Q: What does r²SCAN give for α-Al2O3 (space group R-3c)?
A: The theoretical E_gap is 7.19 eV.
Experimentally, it has a band gap of 9.0 eV (α (corundum), approximate value).

Q: What does r2SCAN+rVV10 give for MgCdS2 (space group P41212)?
A: The average volume per atom is 24.8 Å³/atom.

Task: estimate the r²SCAN result for Sc3Hf2Sn3 (space group #193).
Answer: magnetization M 0.00 μB/atom

Q: What does r²SCAN give for Co3GeAs2 (space group Pnma)?
A: The energy relative to competing phases is -3 meV per atom and the N(E_F) is 0.29 per eV per atom.

Task: estimate the r²SCAN result for Mn2Fe6GeAs7 (space group #6).
Answer: G 73 GPa and Young's modulus 170 GPa

Task: estimate the HSEsol result for LaYMgO4 (space group #107).
Answer: average volume per atom 13.1 Å³/atom

Q: What does r2SCAN+U give for CuF3 (space group #227)?
A: The average volume per atom is 15.4 Å³/atom.

Task: estimate the r2SCAN+rVV10 result for CsZr6Si6Te4Se2I (space group #63).
Answer: mass per unit volume 5.70 g/cc, energy relative to competing phases 21 meV per atom, energy of cohesion 5.20 eV atom⁻¹ and N(E_F) 0.15 per eV per atom

Q: What does r2SCAN+U give for Sr16Co7AuMo8O48 (space group #2)?
A: The formation energy from the elements is -2.45 eV atom⁻¹.

Task: estimate the r2SCAN, for its lowest face result for La2ScZrN4 (space group P2/m).
Answer: surface formation energy per unit area 0.85 J m⁻² and WF 1.81 eV

Task: estimate the an estimate of Ce³⁺'s light (r2SCAN+U ΔSCF and a learned potential's force constants) result for calcium ferrite-type CaAl2O4.
Answer: estimated Stokes shift of the Ce³⁺ emission 0.37 eV and estimated spectral width of each of the two luminescence bands of trivalent cerium at 300 K 252 meV

Q: What does r²SCAN give for InMo6Se2S6 (space group R-3)?
A: The G is 12 GPa and the Young's modulus is 34 GPa.